{"formula": "zinc-blende InP", "sg": "F4̄3m", "case": "defect pair of phosphorus-site carbon and indium-site tin (C(P)–Sn(In)), charge 0, atom: In with 1 C at 2.27 Å and 3 P at 2.59 to 2.60 Å, 2.3 Å from the defect", "xc": "DFT (r2SCAN)", "ground-state Bader charge of In [e]": 0.90, "shift in the QTAIM atomic charge of In from its value in the defect-free crystal [e]": 0.08}